We ran r2SCAN+D3(BJ)-ATM on Ru₃As₇P₅ in No. 1 and found that its mixing energy relative to RuP₄ and RuAs₄ in the P1̄ structure is 32.81 meV atom⁻¹.